Relaxed structures from a DFT study of As on Si's site near the interface of SiO2 on Si(001) (model 3)

They can include metastable forms and reference structures, such as a clean host or a free molecule. Learned potentials proposed many of the starting structures, and made any amorphous part.

A periodic cell (AsH6O69Si132, net moment 1 μB), relaxed in r2SCAN:
208
Lattice="10.8886 0 0 0 10.8886 0 0.5359 0.1607 30.0152" pbc="T T T"
O 2.801 8.076 0.232
O 8.303 2.65 0.265
Si 4.415 4.135 0.543
Si 1.611 7.028 0.649
Si 1.363 1.231 0.691
Si 7.158 1.532 0.69
Si 4.03 9.086 0.693
Si 9.116 9.076 0.733
Si 9.436 3.699 0.824
Si 7.447 7.325 0.791
Si 2.8 5.329 1.858
Si 2.887 10.82 1.943
Si 5.644 2.768 2.018
Si 8.336 5.46 1.981
Si 0.06 8.182 1.989
Si 5.611 8.043 2.103
Si 8.225 10.809 2.06
Si 0.074 2.538 2.162
Si 4.229 1.343 3.299
Si 1.48 4.018 3.333
Si 4.194 6.635 3.327
Si 1.473 9.517 3.334
Si 6.973 4.11 3.388
Si 9.708 6.749 3.392
Si 6.847 9.513 3.445
Si 9.607 1.202 3.472
Si 2.856 2.674 4.702
Si 0.164 5.387 4.746
Si 2.846 8.093 4.66
Si 8.289 8.119 4.729
Si 8.292 2.684 4.75
Si 5.565 5.379 4.775
Si 0.137 10.798 4.799
Si 5.529 10.899 4.771
Si 1.49 1.324 6.088
Si 6.921 1.348 6.117
Si 4.206 4.019 6.106
Si 9.673 4.031 6.095
Si 1.515 6.763 6.086
Si 6.923 6.777 6.101
Si 4.172 9.479 6.064
Si 9.645 9.452 6.125
Si 8.299 5.398 7.445
Si 2.831 10.84 7.449
Si 0.136 2.677 7.471
Si 5.571 2.692 7.485
Si 2.865 5.408 7.467
Si 0.137 8.101 7.462
Si 5.555 8.15 7.451
Si 8.292 10.858 7.465
Si 4.194 1.326 8.799
Si 9.652 1.326 8.84
Si 1.501 4.04 8.819
Si 6.943 4.058 8.828
Si 9.664 6.745 8.809
Si 4.218 6.784 8.835
Si 1.474 9.486 8.819
Si 6.911 9.512 8.819
Si 8.286 8.119 10.136
Si 2.872 2.692 10.184
Si 8.293 2.7 10.209
Si 5.598 5.426 10.191
Si 11.026 5.39 10.174
Si 2.843 8.151 10.193
Si 11.018 10.846 10.194
Si 5.546 10.893 10.172
Si 1.515 1.326 11.534
Si 4.244 4.062 11.549
Si 1.499 6.744 11.531
Si 9.621 9.467 11.505
Si 4.191 9.555 11.541
Si 6.875 1.371 11.556
Si 9.675 4.06 11.564
Si 6.961 6.787 11.552
Si 10.96 8.063 12.845
Si 5.582 8.198 12.837
Si 8.214 10.82 12.821
Si 11.062 2.686 12.881
Si 2.909 5.429 12.906
Si 8.325 5.431 12.941
Si 5.569 2.756 12.999
Si 2.853 10.9 12.965
Si 9.594 1.293 14.081
Si 1.43 9.412 14.142
Si 1.564 4.041 14.245
Si 4.28 6.87 14.224
Si 6.889 9.509 14.272
Si 4.208 1.395 14.389
Si 6.97 4.144 14.366
Si 9.665 6.775 14.35
Si 10.889 10.739 15.397
Si 8.385 2.662 15.55
Si 2.817 8.159 15.54
Si 11.107 5.38 15.614
Si 5.772 5.754 15.674
Si 8.269 8.187 15.658
Si 5.587 10.895 15.69
Si 3.063 2.968 15.763
O 1.076 0.884 16.083
Si 10.12 3.632 16.802
Si 7.271 1.143 16.947
Si 4.226 4.622 16.887
Si 1.794 6.553 16.921
Si 3.999 9.632 16.896
Si 9.413 9.753 16.922
Si 0.842 1.997 17.24
O 2.357 2.593 17.252
Si 6.912 7.139 17.272
O 3.016 5.594 17.447
O 8.353 10.899 17.451
H 3.083 10.568 17.605
O 6.761 1.992 18.243
O 5.019 3.993 18.159
H 9.72 4.004 18.171
O 1.081 7.203 18.231
O 10.004 8.992 18.247
Si 5.378 8.557 18.397
O 0.343 1.198 18.55
Si 6.325 3.406 18.901
O 7.566 4.46 18.895
O 9.563 6.438 18.96
Si 10.622 7.676 18.979
Si 7.985 6.027 19.138
O 5.995 9.843 19.235
O 4.757 7.545 19.537
Si 10.942 1.243 20.138
O 5.875 3.14 20.411
O 9.346 1.19 20.463
O 11.033 8.131 20.473
O 4.673 0.819 20.745
O 0.695 2.612 20.675
O 7.702 6.33 20.718
Si 5.663 10.434 20.719
O 0.713 10.779 20.757
O 3.279 2.992 21.001
Si 4.552 7.708 21.146
Si 4.732 2.361 21.244
O 1.623 4.987 21.404
Si 10.93 9.452 21.41
O 7.05 10.932 21.354
O 3.026 7.31 21.493
O 4.923 9.241 21.535
Si 8.609 0.294 21.612
Si 1.807 3.368 21.568
O 9.351 9.743 21.647
O 5.513 6.727 21.982
Si 6.998 6.137 22.176
Si 2.335 6.107 22.332
O 6.945 4.585 22.636
O 5.207 2.529 22.782
O 0.776 9.188 22.812
O 8.786 1.054 23.015
O 1.562 2.852 23.074
O 3.493 5.332 23.15
O 7.725 6.983 23.347
O 1.305 6.704 23.415
Si 6.189 3.524 23.614
H 1.982 3.302 23.816
Si 0.649 8.07 23.969
O 10.006 7.771 24.29
O 7.242 2.62 24.427
Si 8.114 1.261 24.469
O 5.313 4.367 24.682
Si 3.923 5.184 24.697
Si 8.557 7.251 24.711
O 7.215 10.832 24.795
O 2.695 4.301 25.307
O 1.374 8.593 25.294
O 4.091 6.633 25.386
O 9.339 1.459 25.507
O 8.689 5.852 25.536
O 7.903 8.404 25.642
O 5.4 8.959 25.627
H 2.744 10.668 25.795
Si 6.868 9.644 25.852
O 0.762 2.695 26.19
Si 4.569 7.799 26.413
Si 2.122 9.491 26.409
Si 10.142 2.257 26.65
Si 2.042 3.591 26.609
O 9.338 3.633 26.983
Si 8.917 5.203 27.003
O 3.267 8.522 27.06
O 5.819 2.033 27.348
O 3.195 2.674 27.268
O 6.946 10.31 27.327
O 5.024 4.589 27.36
O 1.052 9.986 27.52
O 1.605 4.78 27.606
O 5.505 7.12 27.561
O 10.132 6.026 27.735
Si 4.69 3.054 27.807
O 7.54 5.374 27.83
O 10.317 1.212 27.891
Si 5.976 5.67 28.103
As 5.79 0.323 28.351
Si 0.535 5.498 28.565
Si 11 10.785 28.559
O 9.923 9.741 29.194
O 1.319 6.684 29.338
O 7.098 0.963 29.404
O 4.539 3.169 29.447
H 7.666 7.267 29.383
O 10.884 4.388 29.606
O 5.606 9.611 29.57
O 5.728 5.491 29.718
O 0.98 0.352 29.846
H 2.514 2.346 29.775

A periodic cell (AsH6O69Si132, net moment 1 μB), relaxed in r2SCAN:
208
Lattice="10.8886 0 0 0 10.8886 0 0.5359 0.1607 30.0152" pbc="T T T"
O 2.747 8.119 0.23
O 8.423 2.849 0.344
Si 4.391 4.073 0.631
Si 1.585 7.045 0.638
Si 3.863 9.26 0.58
Si 1.29 1.299 0.711
Si 7.319 1.703 0.697
Si 9.136 9.104 0.724
Si 7.455 7.383 0.754
Si 9.549 3.885 0.911
Si 2.799 5.375 1.845
Si 2.846 0.039 1.938
Si 5.568 8.222 1.9
Si 5.7 2.785 2.05
Si 8.35 5.576 2.006
Si 0.061 8.212 1.987
Si 8.265 10.875 2.011
Si 0.095 2.634 2.212
Si 4.211 6.767 3.23
Si 4.244 1.389 3.311
Si 1.459 9.581 3.326
Si 1.515 4.089 3.368
Si 6.995 4.188 3.394
Si 9.708 6.833 3.429
Si 6.833 9.591 3.366
Si 9.607 1.276 3.476
Si 2.851 8.161 4.617
Si 2.884 2.736 4.706
Si 8.295 2.749 4.747
Si 5.556 5.49 4.706
Si 8.263 8.211 4.697
Si 5.537 0.048 4.753
Si 0.167 5.447 4.752
Si 0.131 10.862 4.786
Si 4.174 9.524 6.049
Si 1.498 1.38 6.078
Si 6.918 1.404 6.101
Si 4.225 4.109 6.077
Si 9.68 4.083 6.098
Si 1.527 6.832 6.068
Si 6.92 6.845 6.075
Si 9.63 9.522 6.11
Si 2.868 5.469 7.445
Si 8.293 5.457 7.418
Si 5.553 8.199 7.436
Si 11.018 8.161 7.432
Si 2.833 10.889 7.429
Si 0.142 2.725 7.461
Si 5.571 2.759 7.455
Si 8.287 10.919 7.453
Si 4.196 1.382 8.774
Si 9.653 1.375 8.831
Si 1.507 4.092 8.802
Si 6.947 4.108 8.811
Si 4.219 6.831 8.824
Si 9.665 6.796 8.786
Si 1.471 9.534 8.799
Si 6.909 9.562 8.803
Si 8.284 8.162 10.114
Si 5.541 10.942 10.15
Si 2.87 2.735 10.164
Si 8.29 2.746 10.193
Si 11.023 5.434 10.151
Si 5.595 5.465 10.174
Si 2.836 8.194 10.174
Si 11.015 10.886 10.177
Si 1.515 1.364 11.517
Si 6.873 1.408 11.542
Si 4.243 4.095 11.535
Si 9.676 4.099 11.547
Si 1.496 6.78 11.516
Si 6.961 6.824 11.531
Si 9.62 9.503 11.49
Si 4.187 9.597 11.521
Si 10.954 8.095 12.83
Si 5.577 8.23 12.814
Si 8.21 10.851 12.807
Si 11.056 2.716 12.863
Si 2.903 5.457 12.89
Si 8.32 5.463 12.921
Si 2.847 10.933 12.948
Si 5.56 2.781 12.986
Si 9.594 1.318 14.071
Si 1.426 9.442 14.127
Si 1.56 4.061 14.231
Si 4.277 6.898 14.203
Si 6.967 4.166 14.345
Si 9.66 6.799 14.334
Si 6.884 9.532 14.256
Si 4.199 1.417 14.384
Si 10.879 10.755 15.39
Si 8.374 2.681 15.536
Si 2.811 8.181 15.518
Si 11.098 5.395 15.594
Si 8.258 8.2 15.645
Si 5.76 5.764 15.652
Si 5.578 10.908 15.679
Si 3.042 2.978 15.764
O 1.061 0.886 16.104
Si 10.107 3.649 16.789
Si 7.261 1.155 16.931
Si 4.214 4.635 16.87
Si 1.788 6.569 16.89
Si 3.997 9.636 16.891
Si 9.399 9.762 16.913
Si 0.817 2.008 17.248
O 2.333 2.609 17.256
Si 6.907 7.135 17.255
O 3.011 5.617 17.429
O 8.344 10.914 17.444
H 3.088 10.568 17.615
O 5.006 4.013 18.149
O 6.741 1.997 18.23
H 9.706 4.027 18.156
O 1.071 7.218 18.2
O 9.986 9 18.245
Si 5.372 8.538 18.384
O 11.188 1.213 18.56
Si 6.301 3.407 18.89
O 7.548 4.455 18.906
O 9.555 6.435 18.94
Si 10.613 7.675 18.954
Si 7.979 6.021 19.126
O 5.986 9.815 19.243
O 4.763 7.511 19.525
Si 10.912 1.217 20.15
O 5.836 3.124 20.395
O 9.323 1.155 20.519
O 11.04 8.102 20.454
O 0.663 2.58 20.703
O 7.718 6.317 20.717
Si 5.649 10.389 20.727
O 4.667 0.781 20.763
O 0.694 10.749 20.75
O 3.253 2.945 21.034
Si 4.558 7.653 21.132
Si 4.719 2.329 21.244
O 1.581 4.947 21.423
Si 10.932 9.411 21.4
O 7.034 10.869 21.382
O 3.034 7.243 21.482
O 4.913 9.187 21.539
Si 8.593 0.221 21.64
Si 1.779 3.327 21.59
O 9.349 9.679 21.647
O 5.515 6.664 21.971
Si 7.011 6.093 22.165
Si 2.336 6.055 22.329
O 6.993 4.533 22.624
O 5.226 2.498 22.776
O 0.786 9.142 22.799
O 8.749 0.916 23.081
O 1.524 2.81 23.097
O 3.488 5.221 23.106
O 7.71 6.941 23.357
O 1.373 6.682 23.459
Si 6.223 3.48 23.6
H 1.984 3.222 23.835
Si 0.667 8.041 23.973
O 10.022 7.697 24.254
Si 8.101 1.188 24.528
O 7.233 2.551 24.451
Si 3.945 5.11 24.642
O 5.362 4.347 24.664
Si 8.579 7.187 24.699
O 7.178 10.8 24.968
O 2.777 4.206 25.322
O 4.089 6.577 25.29
O 1.326 8.612 25.315
O 9.339 1.411 25.542
O 8.707 5.785 25.519
O 7.952 8.343 25.657
O 5.44 8.836 25.816
H 2.877 10.532 25.869
Si 6.9 9.538 25.956
O 0.773 2.696 26.157
Si 4.545 7.624 26.443
Si 2.159 9.399 26.457
Si 2.056 3.563 26.617
Si 10.178 2.223 26.652
O 9.369 3.59 26.993
Si 8.971 5.162 26.993
O 3.218 8.31 27.064
O 3.129 2.599 27.343
O 5.342 4.053 27.432
O 5.387 6.753 27.527
O 7.066 10.138 27.479
O 1.657 4.787 27.587
O 1.143 9.959 27.589
O 5.311 1.308 27.725
O 10.188 6.006 27.683
O 7.614 5.335 27.845
O 10.4 1.189 27.886
Si 4.585 2.739 28.026
Si 6.028 5.377 28.1
Si 0.596 5.54 28.541
Si 11.048 10.762 28.587
As 6.225 0.165 28.7
O 4.785 9.948 29.068
O 7.46 1.448 29.158
O 9.931 9.727 29.162
O 1.355 6.765 29.265
H 7.719 7.26 29.342
O 4.445 3.03 29.617
H 2.313 2.39 29.704
O 10.991 4.491 29.653
O 5.747 5.312 29.702
O 0.935 0.334 29.929

A periodic cell (AsH6O69Si132, net moment 1 μB), relaxed in r2SCAN:
208
Lattice="10.8886 0 0 0 10.8886 0 0.5359 0.1607 30.0152" pbc="T T T"
O 8.291 2.761 0.214
O 2.771 8.25 0.158
Si 3.948 9.35 0.548
Si 7.175 1.605 0.61
Si 1.605 7.188 0.608
Si 1.288 1.272 0.689
Si 4.234 4.444 0.712
Si 7.411 7.42 0.733
Si 9.078 9.155 0.709
Si 9.424 3.81 0.778
Si 2.848 0.062 1.939
Si 5.535 2.818 1.876
Si 8.292 5.558 1.931
Si 5.559 8.266 1.944
Si 8.244 0.047 2.046
Si 2.771 5.655 2.043
Si 10.912 8.286 1.973
Si 0.06 2.671 2.13
Si 4.21 1.442 3.28
Si 1.458 4.153 3.33
Si 6.889 4.177 3.28
Si 1.443 9.626 3.315
Si 9.675 6.829 3.356
Si 4.217 6.926 3.366
Si 6.831 9.633 3.382
Si 9.606 1.337 3.457
Si 5.512 0.108 4.743
Si 2.84 2.785 4.677
Si 8.238 2.801 4.7
Si 0.122 5.487 4.743
Si 5.551 5.509 4.71
Si 8.255 8.217 4.681
Si 2.817 8.27 4.705
Si 0.114 10.907 4.785
Si 1.477 1.425 6.069
Si 6.902 1.444 6.083
Si 4.194 4.141 6.058
Si 9.629 4.123 6.073
Si 1.492 6.864 6.068
Si 6.914 6.865 6.071
Si 9.616 9.544 6.088
Si 4.162 9.614 6.086
Si 8.266 0.055 7.438
Si 5.547 2.793 7.447
Si 10.992 2.762 7.445
Si 2.842 5.499 7.443
Si 8.275 5.489 7.433
Si 5.537 8.231 7.431
Si 10.996 8.194 7.44
Si 2.812 0.068 7.459
Si 4.185 1.428 8.79
Si 9.634 1.397 8.818
Si 1.482 4.117 8.792
Si 6.925 4.133 8.808
Si 9.65 6.826 8.794
Si 4.202 6.858 8.815
Si 1.456 9.566 8.799
Si 6.898 9.587 8.798
Si 8.268 8.189 10.122
Si 5.529 0.076 10.153
Si 2.848 2.771 10.174
Si 8.271 2.764 10.189
Si 5.575 5.489 10.175
Si 11.009 5.458 10.155
Si 2.822 8.218 10.174
Si 10.996 10.911 10.179
Si 1.501 1.382 11.516
Si 6.865 1.423 11.545
Si 4.229 4.121 11.541
Si 9.663 4.112 11.543
Si 1.488 6.798 11.515
Si 6.948 6.84 11.531
Si 9.61 9.523 11.496
Si 4.178 9.613 11.52
Si 10.947 8.108 12.833
Si 5.565 8.242 12.816
Si 8.202 10.868 12.816
Si 11.042 2.729 12.866
Si 2.891 5.477 12.899
Si 8.308 5.473 12.921
Si 2.835 10.947 12.947
Si 5.548 2.795 12.988
Si 9.59 1.329 14.083
Si 1.423 9.452 14.131
Si 1.553 4.067 14.231
Si 4.273 6.908 14.209
Si 6.962 4.171 14.348
Si 9.657 6.801 14.331
Si 6.88 9.536 14.255
Si 4.191 1.423 14.383
Si 10.875 10.757 15.4
Si 8.368 2.687 15.55
Si 2.811 8.193 15.525
Si 11.09 5.393 15.598
Si 8.256 8.198 15.64
Si 5.753 5.764 15.654
Si 5.57 10.907 15.673
Si 3.033 2.981 15.765
O 1.059 0.876 16.123
Si 10.111 3.642 16.8
Si 7.251 1.146 16.927
Si 4.209 4.632 16.874
Si 1.786 6.572 16.882
Si 4.007 9.634 16.906
Si 9.394 9.755 16.917
Si 6.918 7.121 17.247
Si 0.819 1.998 17.27
O 2.33 2.61 17.257
O 3.006 5.617 17.422
O 8.338 10.909 17.435
H 3.103 10.567 17.634
O 6.707 1.968 18.224
O 4.991 4 18.152
H 9.726 4.023 18.17
O 1.07 7.226 18.185
O 9.975 8.99 18.246
Si 5.398 8.527 18.384
O 11.202 1.209 18.588
O 7.546 4.418 18.847
Si 6.288 3.384 18.886
O 9.56 6.414 18.904
Si 10.609 7.661 18.948
Si 7.991 5.976 19.103
O 6.025 9.791 19.245
O 4.796 7.483 19.505
Si 10.931 1.181 20.183
O 5.845 3.109 20.397
O 11.043 8.065 20.447
O 9.344 1.109 20.549
O 7.751 6.215 20.698
Si 5.683 10.354 20.738
O 4.707 0.749 20.758
O 0.679 2.539 20.751
O 0.715 10.702 20.758
O 3.272 2.894 21.026
Si 4.6 7.607 21.119
Si 4.741 2.294 21.253
Si 10.956 9.361 21.414
O 7.064 10.823 21.407
O 1.622 4.89 21.5
O 3.086 7.166 21.458
O 4.935 9.145 21.527
Si 1.815 3.268 21.633
Si 8.622 0.173 21.678
O 9.377 9.63 21.671
O 5.57 6.623 21.94
Si 7.043 6.004 22.15
Si 2.433 5.995 22.363
O 6.99 4.453 22.631
O 5.232 2.448 22.787
O 0.829 9.071 22.797
O 8.795 0.856 23.118
O 1.601 2.717 23.13
O 3.604 5.17 23.119
O 7.777 6.836 23.317
O 1.543 6.658 23.524
Si 6.239 3.407 23.631
H 2.045 3.141 23.873
Si 0.731 7.973 23.981
O 10.112 7.502 24.176
O 7.242 2.458 24.461
Si 8.136 1.111 24.569
O 5.405 4.266 24.724
Si 4.001 5.055 24.678
Si 8.655 7.061 24.654
O 7.268 10.71 25.032
O 2.796 4.16 25.305
O 4.13 6.509 25.349
O 1.294 8.598 25.343
O 8.74 5.671 25.503
O 9.366 1.406 25.575
O 8.078 8.233 25.584
O 5.551 8.741 25.741
H 2.829 10.56 25.812
Si 7.037 9.402 26.009
O 0.772 2.702 26.155
Si 4.609 7.621 26.436
Si 2.171 9.408 26.437
Si 2.042 3.587 26.615
Si 10.195 2.221 26.682
Si 8.968 5.147 27.018
O 3.289 8.37 27.016
O 9.382 3.575 27.071
O 3.088 2.669 27.427
O 1.603 4.86 27.504
O 7.2 9.824 27.542
O 5.285 4.115 27.641
O 5.399 6.805 27.597
O 1.186 9.952 27.61
O 10.155 6.046 27.706
O 10.443 1.19 27.917
O 7.609 5.343 27.862
As 6.063 0.361 28.195
Si 6.037 5.445 28.196
Si 4.292 3.068 28.442
Si 0.578 5.555 28.529
Si 11.064 10.74 28.593
O 4.981 1.836 29.146
O 9.945 9.703 29.155
O 5.183 10.045 29.217
O 1.367 6.737 29.311
H 7.656 7.374 29.316
O 7.372 0.827 29.35
H 2.312 2.286 29.634
O 10.931 4.455 29.584
O 3.691 4.015 29.652
O 5.853 5.476 29.83
O 0.922 0.277 29.971

A periodic cell (AsH6O69Si132, charge +1), relaxed in r2SCAN:
208
Lattice="10.8886 0 0 0 10.8886 0 0.5359 0.1607 30.0152" pbc="T T T"
O 2.687 8.089 0.343
Si 7.337 1.8 0.506
O 8.476 2.944 0.461
Si 3.839 9.23 0.45
Si 4.38 4.07 0.597
Si 1.521 7.019 0.632
Si 1.285 1.288 0.653
Si 7.431 7.38 0.716
Si 9.091 9.117 0.669
Si 9.625 3.958 0.946
Si 2.866 0.04 1.882
Si 8.227 0.039 1.944
Si 2.799 5.375 1.868
Si 5.547 8.236 1.867
Si 5.708 2.782 2.026
Si 8.349 5.621 2.03
Si 10.898 8.238 1.994
Si 0.155 2.637 2.214
Si 4.21 6.789 3.202
Si 4.247 1.39 3.268
Si 1.465 9.6 3.267
Si 6.829 9.612 3.312
Si 9.596 1.295 3.408
Si 1.532 4.095 3.385
Si 6.988 4.194 3.356
Si 9.691 6.869 3.452
Si 2.845 8.178 4.611
Si 5.537 0.058 4.733
Si 2.903 2.731 4.714
Si 8.297 2.763 4.736
Si 5.553 5.507 4.699
Si 8.242 8.249 4.709
Si 0.166 5.463 4.758
Si 0.123 10.873 4.754
Si 4.175 9.539 6.03
Si 1.491 1.382 6.055
Si 6.919 1.412 6.078
Si 4.234 4.12 6.066
Si 9.677 4.096 6.087
Si 1.527 6.847 6.059
Si 6.911 6.86 6.066
Si 9.63 9.548 6.096
Si 2.868 5.479 7.448
Si 8.29 5.471 7.421
Si 5.541 8.21 7.44
Si 11.019 8.177 7.433
Si 2.831 10.897 7.428
Si 8.285 0.048 7.458
Si 0.14 2.732 7.459
Si 5.579 2.769 7.456
Si 4.194 1.394 8.763
Si 9.652 1.388 8.831
Si 1.507 4.1 8.794
Si 6.949 4.119 8.809
Si 4.215 6.84 8.825
Si 9.664 6.81 8.78
Si 1.472 9.544 8.797
Si 6.907 9.572 8.796
Si 8.281 8.172 10.12
Si 5.538 0.063 10.155
Si 2.87 2.745 10.171
Si 8.29 2.758 10.205
Si 11.022 5.444 10.155
Si 5.593 5.473 10.183
Si 2.833 8.201 10.187
Si 11.014 10.896 10.185
Si 1.514 1.372 11.518
Si 6.869 1.418 11.544
Si 4.241 4.104 11.539
Si 1.493 6.787 11.521
Si 6.96 6.833 11.535
Si 9.618 9.511 11.493
Si 4.186 9.606 11.524
Si 9.677 4.111 11.552
Si 10.95 8.102 12.841
Si 5.575 8.237 12.826
Si 8.206 10.858 12.815
Si 11.056 2.723 12.874
Si 2.901 5.462 12.903
Si 8.319 5.471 12.933
Si 5.557 2.79 12.999
Si 2.845 10.942 12.958
Si 9.59 1.326 14.074
Si 1.426 9.449 14.133
Si 1.559 4.066 14.241
Si 4.276 6.902 14.211
Si 9.658 6.806 14.346
Si 6.884 9.538 14.265
Si 4.196 1.423 14.392
Si 6.966 4.173 14.354
Si 10.876 10.761 15.401
Si 8.376 2.686 15.547
Si 2.81 8.188 15.527
Si 11.095 5.397 15.606
Si 5.76 5.772 15.666
Si 8.254 8.206 15.661
Si 5.575 10.912 15.688
Si 3.039 2.983 15.781
O 1.053 0.906 16.097
Si 10.106 3.654 16.804
Si 7.257 1.161 16.941
Si 4.214 4.64 16.886
Si 1.785 6.576 16.9
Si 3.996 9.641 16.9
Si 9.399 9.767 16.93
Si 0.812 2.007 17.266
O 2.328 2.61 17.265
Si 6.907 7.138 17.272
O 3.008 5.623 17.429
O 8.341 10.919 17.444
H 3.079 10.578 17.607
O 6.734 2.005 18.23
O 5.007 4.02 18.159
H 9.697 4.039 18.166
O 1.066 7.228 18.199
O 9.984 9.003 18.252
Si 5.367 8.542 18.401
O 11.176 1.198 18.561
Si 6.299 3.411 18.908
O 7.547 4.457 18.906
O 9.555 6.438 18.936
Si 10.612 7.678 18.969
Si 7.984 6.018 19.147
O 5.979 9.822 19.244
O 4.753 7.51 19.523
Si 10.915 1.211 20.162
O 5.836 3.119 20.405
O 9.329 1.153 20.537
O 11.044 8.101 20.462
O 0.677 2.58 20.683
O 7.73 6.312 20.731
Si 5.651 10.387 20.742
O 4.669 0.777 20.774
O 0.702 10.744 20.754
O 3.258 2.944 21.045
Si 4.555 7.642 21.139
Si 4.72 2.324 21.262
O 1.576 4.946 21.427
Si 10.939 9.409 21.415
O 7.041 10.864 21.38
O 3.032 7.236 21.485
O 4.922 9.174 21.542
Si 1.78 3.327 21.593
Si 8.598 0.216 21.658
O 9.356 9.674 21.652
O 5.514 6.639 21.954
Si 7.01 6.081 22.178
Si 2.338 6.047 22.339
O 7.002 4.519 22.629
O 5.237 2.486 22.788
O 0.796 9.135 22.809
O 8.748 0.899 23.101
O 1.509 2.799 23.091
O 3.492 5.199 23.098
O 7.687 6.939 23.37
O 1.389 6.68 23.477
Si 6.238 3.466 23.613
H 1.968 3.201 23.836
Si 0.662 8.033 23.983
O 10.014 7.677 24.228
O 7.246 2.54 24.466
Si 8.101 1.166 24.552
Si 3.957 5.098 24.633
O 5.375 4.338 24.671
Si 8.572 7.186 24.703
O 7.178 10.784 24.991
O 2.793 4.192 25.32
O 4.104 6.569 25.262
O 1.284 8.613 25.338
O 8.709 5.775 25.515
O 9.349 1.391 25.558
O 7.962 8.334 25.671
O 5.452 8.811 25.841
H 2.903 10.489 25.869
Si 6.906 9.531 26.002
O 0.791 2.678 26.149
Si 4.551 7.597 26.438
Si 2.173 9.367 26.462
Si 10.195 2.212 26.649
Si 2.08 3.537 26.609
O 9.404 3.587 26.996
Si 8.975 5.148 26.98
O 3.199 8.242 27.049
O 3.145 2.574 27.342
O 5.381 3.969 27.462
O 5.37 6.685 27.514
O 7.083 10.111 27.511
O 1.669 4.764 27.582
O 1.188 9.946 27.623
O 10.187 6 27.682
O 7.626 5.317 27.849
O 5.267 1.212 27.861
O 10.444 1.192 27.897
Si 4.599 2.661 28.051
Si 6.036 5.323 28.078
Si 0.611 5.542 28.505
Si 11.062 10.748 28.574
As 6.28 10.97 28.84
O 7.522 1.684 28.999
O 4.716 9.794 28.957
O 9.929 9.705 29.124
O 1.355 6.782 29.231
H 7.703 7.217 29.316
H 2.247 2.347 29.596
O 4.367 3.045 29.634
O 11.048 4.539 29.684
O 5.756 5.297 29.697
O 0.886 0.296 29.975
